Calculated properties

| Compound | Space group | Functional | Result |
|---|---|---|---|
| cubic B5Ho8Ir18Os6 | Pm-3m, No. 221 | r²SCAN | energy of formation -0.59 eV/atom |
| BaLa2O4 | Fd-3m | r²SCAN | net moment 0.00 μB/atom |